Computed values

| formula | symmetry | theory | mean density of states in a window of roughly ±0.2 eV centred on EF [states/eV per atom] |
|---|---|---|---|
| Al5Pd2Zr | I4/mmm | r2SCAN+D3(BJ)-ATM | 0.187 |